Q: What does GGA-PBEsol give for monoclinic ordered TaAs₀.₂₅P₀.₇₅ [No. 5]?
A: The mixing energy relative to TaAs and TaP in the I41md structure is 11.34 meV per atom.